Computed values

gas-phase reaction Zr(OEt)4 + NH3 → Zr(NH2)(OEt)3 + EtOH by r2SCAN-D4//PBE0-D3(BJ) (remark: not checked against measurements) → heat of reaction at 298 K (ΔH, negative if exothermic) 79.8 kJ/mol
gas-phase reaction Al(N(CH3)2)2F → Al(N(CH3)2)(CH3N)F + CH3 by CCSD(T)//PBE0-D3(BJ) (remark: not checked against measurements) → ΔH_rxn at 298 K 365.2 kJ/mol
the gas-phase reaction WCl6 + H2 → WHCl5 + HCl by ωB97M-V//PBE0-D3(BJ) (remark: not checked against measurements) → heat of reaction at 298 K (ΔH, negative if exothermic) 54.2 kJ/mol, ΔG (298 K, 1 bar) 37 kJ/mol, ΔG (500 K, 1 bar) 25 kJ/mol, ΔG (700 K, 1 bar) 15 kJ/mol
gas-phase reaction EtCpH → cyclo[C(CH2)CH2CHCHCH] + CH3, EtCpH: 1-ethylcyclopentadiene by r2SCAN-D4//PBE0-D3(BJ) → ΔH_rxn at 298 K 248.0 kJ/mol
bimolecular gas-phase exchange NbCl5 + Si2H6 → NbHCl4 + SiH3SiH2Cl by ωB97M-V//ωB97X-D3(BJ) (remark: not checked against measurements) → heat of reaction ΔH at 298 K 7.8 kJ/mol, ΔG_r at 1 bar and 100 °C -3.3 kJ/mol, ΔG_r at 1 bar and 200 °C -6.3 kJ/mol, ΔG_r at 1 bar and 300 °C -9.2 kJ/mol, ΔG_r at 1 bar and 400 °C -12.2 kJ/mol
the gas-phase reaction Al(EtCp) → AlH + cyclo[C(CHCH3)CHCHCHCH] by r2SCAN+rVV10//PBE0-D3(BJ) (remark: not checked against measurements) → ΔH_rxn at 298 K 300.9 kJ/mol
gas-phase reaction Ga(NMe2)3 + NH3 → Ga(NH2)(NMe2)2 + HNMe2 by ωB97M-V//PBE0-D3(BJ) (remark: not checked against measurements) → heat of reaction at 298 K (ΔH, negative if exothermic) -0.9 kJ/mol, ΔG (298 K, 1 bar) -12 kJ/mol, ΔG (500 K, 1 bar) -21 kJ/mol, ΔG (700 K, 1 bar) -30 kJ/mol
gas-phase reaction Hf(OtBu)4 + H2S → Hf(OtBu)3(SH) + tBuOH by ωB97M(2)//PBE0-D3(BJ) (remark: not checked against measurements) → heat of reaction at 298 K (ΔH, negative if exothermic) 37.4 kJ/mol